Calculated properties

rev-vdW-DF2//r2SCAN+rVV10 gives the reaction N-H* + Cu(hfac)2 → N-Cu(hfac)* + Hhfac (Cu(hfac)2 = bis(hexafluoroacetylacetonato)copper) on amorphous Si3N4 film surface with NH2 and NH site densities of 4.3 and 4.3 nm⁻², respectively (2.33 nm² cell) (remark: r2SCAN+rVV10 missed its lab check on barriers; an unconfirmed saddle; its edge-sharing tetrahedra may be unusually reactive; one patch of a glass that a learned potential made; the saddle may be that of another motion; the slab has a lower form) an ETS − E(separated reactants) of -0.31 eV.